DFT results

When MgAg6Ga in P4/mmm is calculated with r²SCAN, the optical reflectivity R at 450 nm is 66 %, the optical reflectivity R at 550 nm is 78 %, the optical reflectivity R at 633 nm is 83 % and the optical reflectivity R at 650 nm is 83 %. We ran r²SCAN on CaAgZn2 in Cmcm and found that its optical reflectivity R at 450 nm is 67 %, its optical reflectivity R at 550 nm is 74 %, its optical reflectivity R at 633 nm is 72 % and its optical reflectivity R at 650 nm is 72 %. We ran r²SCAN on SrCu2GaAl in Imm2 and found that its optical reflectivity R at 450 nm is 60 %, its optical reflectivity R at 550 nm is 66 %, its optical reflectivity R at 633 nm is 67 % and its optical reflectivity R at 650 nm is 66 %. When TiW2B2 in P4/mbm is calculated with r²SCAN, the optical reflectivity R at 450 nm is 52 %, the optical reflectivity R at 550 nm is 57 %, the optical reflectivity R at 633 nm is 56 % and the optical reflectivity R at 650 nm is 56 %. When Y4ZrIr5 in P4/mmm is calculated with r²SCAN, the optical reflectivity R at 450 nm is 33 %, the optical reflectivity R at 550 nm is 49 %, the optical reflectivity R at 633 nm is 58 % and the optical reflectivity R at 650 nm is 60 %. We ran r²SCAN on WRh5Ga4 in P4/mmm and found that its optical reflectivity R at 450 nm is 49 %, its optical reflectivity R at 550 nm is 51 %, its optical reflectivity R at 633 nm is 55 % and its optical reflectivity R at 650 nm is 56 %. When Ba2Pd4AuGa3 in P-4m2 is calculated with r²SCAN, the optical reflectivity R at 450 nm is 46 %, the optical reflectivity R at 550 nm is 54 %, the optical reflectivity R at 633 nm is 59 % and the optical reflectivity R at 650 nm is 58 %. When YMg5Sn6 in C2/m is calculated with r²SCAN, the optical reflectivity R at 450 nm is 68 %, the optical reflectivity R at 550 nm is 66 %, the optical reflectivity R at 633 nm is 65 % and the optical reflectivity R at 650 nm is 66 %. We ran r²SCAN on Ca2Ag3Al in P63/mmc and found that its optical reflectivity R at 450 nm is 63 %, its optical reflectivity R at 550 nm is 70 %, its optical reflectivity R at 633 nm is 71 % and its optical reflectivity R at 650 nm is 68 %. When MgRuSn in Fdd2 is calculated with r²SCAN, the optical reflectivity R at 450 nm is 50 %, the optical reflectivity R at 550 nm is 48 %, the optical reflectivity R at 633 nm is 49 % and the optical reflectivity R at 650 nm is 49 %. When ThAm2O6 in P-3m1 is calculated with r²SCAN, the optical reflectivity R at 450 nm is 14 %, the optical reflectivity R at 550 nm is 11 %, the optical reflectivity R at 633 nm is 9 % and the optical reflectivity R at 650 nm is 8 %. When Cr2CoNi9 in P4/mmm is calculated with r²SCAN, the optical reflectivity R at 450 nm is 64 %, the optical reflectivity R at 550 nm is 61 %, the optical reflectivity R at 633 nm is 64 % and the optical reflectivity R at 650 nm is 65 %.